InSbS3 in Pnma (scheme: MBD-FI, parts: chains) was studied in HSE06 without dispersion (on r²SCAN+rVV10's structures), where its binding energy of chains in HSE06 without a dispersion term equals 182 meV/Å.

Sb4Se3S3 in Pmc21 (scheme: MBD-FI, parts: chains) was studied in HSE06 without dispersion (on r²SCAN+rVV10's structures), where its binding energy of chains in HSE06 without a dispersion term equals 144 meV/Å.